1. GdIrO$_{3}$ in Pnma: r2SCAN calculated minimum direct band gap 1.97 eV